When tetragonal Hf3Si2 [No. 127] (element: Hf) is calculated with r2SCAN, with a core hole, the mean Hf 4f7/2 binding energy with a core hole is 13.80 eV and the range of the Hf 4f7/2 binding energies over the sites is 0.28 eV.